DFT results

Formula, Space group, Method, Remark, Highest phonon wavenumber at q = 0 (without LO–TO splitting) [cm⁻¹]
NaUO4, R-3m, SevenNet-l3i5 (machine-learned potential), without LO-TO splitting, 767
In3Ga3Sb2As4, P3m1, PBEsol, without LO-TO splitting, 249
TiFe6Ge6, #71, MACE-MPA-0 (machine-learned potential), without LO-TO splitting, 335
Mg2FePtO6, R-3, SevenNet-0 (machine-learned potential), without LO-TO splitting, 596